Computed values

crystal; system; method; remark; result
an SnS-type monolayer of GeS; at +1% biaxial strain, relaxed from a polar start; DFT-r2SCAN; not checked against measurements; "lattice parameter in the armchair direction 4.737 Å; unit-cell length along the zig-zag direction 3.571 Å; thickness between the outermost atomic planes 2.59 Å; polar displacement of the metal atoms along the armchair direction 0.768 Å; in-plane polarization P_2D 550 pC/m; metal-ion effective charge averaged over its polar off-centering 3.8 e"
single SnSe sheet adopting the SnS crystal structure; armchair strain: -2%, zigzag axis: fixed, ions relaxed, initial structure: polar; r²SCAN+rVV10; not checked against measurements; "lattice parameter in the armchair direction 4.392 Å; unit-cell length along the zig-zag direction 4.176 Å; thickness between the outermost atomic planes 2.94 Å; polar displacement of the metal atoms along the armchair direction 0.305 Å; in-plane polarization P_2D 271 pC/m; metal-ion effective charge averaged over its polar off-centering 5.1 e"
single GeSe sheet adopting the SnS crystal structure; with +2% biaxial strain applied, after relaxing an initially polar structure; DFT (LDA); not checked against measurements; "lattice parameter in the armchair direction 4.106 Å; unit-cell length along the zig-zag direction 3.991 Å; thickness between the outermost atomic planes 2.58 Å; polar displacement of the metal atoms along the armchair direction 0.299 Å; in-plane polarization P_2D 312 pC/m; metal-ion effective charge averaged over its polar off-centering 5.3 e"
monolayer SnS in the SnS-type structure; with -2% biaxial strain applied, after relaxing an initially polar structure; DFT-PBEsol; "not checked against measurements; it has no polar well"; "lattice parameter in the armchair direction 4.006 Å; unit-cell length along the zig-zag direction 3.964 Å; thickness between the outermost atomic planes 2.99 Å; polar displacement of the metal atoms along the armchair direction 0.003 Å; armchair-direction 2D stress (positive in tension) -0.79 N/m; normal component of the 2D stress tensor along zigzag (tension-positive convention) -1.05 N/m"
single SnTe sheet adopting the SnS crystal structure; armchair strain: +4%, zigzag axis: fixed, ions relaxed, initial structure: polar; DFT-r2SCAN; not checked against measurements; "lattice parameter in the armchair direction 4.877 Å; unit-cell length along the zig-zag direction 4.505 Å; thickness between the outermost atomic planes 2.92 Å; polar displacement of the metal atoms along the armchair direction 0.410 Å; in-plane polarization P_2D 326 pC/m; metal-ion effective charge averaged over its polar off-centering 5.4 e"